compound	symmetry	functional	remark	result	experiment
LaO (lanthanum monoxide)	#8	r2SCAN+rVV10	the magnetic order is undecided	largest atomic moment 0.09 μB; magnetisation 0.01 T; size of the spin polarisation at Fermi level 1 %	-
Fe2Cr3O12	Pbcn	r2SCAN+U+rVV10	-	largest atomic moment 3.96 μB; magnetisation 0.00 T; lead of parallel spins over the best other order -9 meV per magnetic atom	-
AlTi3O8	#2	r2SCAN+U	the magnetic order is undecided	largest atomic moment 0.62 μB; magnetisation 0.09 T; lead of parallel spins over the best other order 0.0 meV per magnetic atom	-
Co2TaTe2	#62	r2SCAN+rVV10	-	largest atomic moment 1.12 μB; magnetisation 0.00 T; size of the spin polarisation at Fermi level 0.00 %; lead of parallel spins over the best other order -19.5 meV per magnetic atom	-
Ba2NdFeO6	#225	r2SCAN+U	4f moments left out	largest atomic moment 2.77 μB; magnetisation 0.00 T; lead of parallel spins over the best other order -8 meV per magnetic atom	-
Cs15Ca16RhI16Br32	Cm	r2SCAN0	the magnetic order is undecided	largest atomic moment 1.67 μB; magnetisation 0.01 T	-
Co3(HPO3)2(OH)2	#166	r2SCAN+U+rVV10	the magnetic order is undecided	largest atomic moment 2.57 μB; magnetisation 0.58 T; lead of parallel spins over the best other order 0.0 meV per magnetic atom	-
MnTa12Mo11O48	Fmmm	r2SCAN+U	the magnetic order is undecided	largest atomic moment 3.39 μB; magnetisation 0.01 T; lead of parallel spins over the best other order -64 meV per magnetic atom	-
Fe3B4	#71	DFT-r2SCAN	-	largest atomic moment 1.82 μB; magnetisation 0.00 T; size of the spin polarisation at Fermi level 0.00 %; lead of parallel spins over the best other order -12 meV per magnetic atom	-
Co2VGa	Fm-3m	DFT-r2SCAN	-	largest atomic moment 1.12 μB; magnetisation 0.50 T; size of the spin polarisation at Fermi level 100 %; lead of parallel spins over the best other order 94 meV per magnetic atom	saturation moment per atom = 0.48 μB (L2_1 Heusler)
Ti3O4	P-1	r2SCAN+U	-	largest atomic moment 1.11 μB; magnetisation 0.00 T	-
K4WTcSb2F24	#47	DFT-r2SCAN	the magnetic order is undecided	largest atomic moment 1.71 μB; magnetisation 0.07 T	-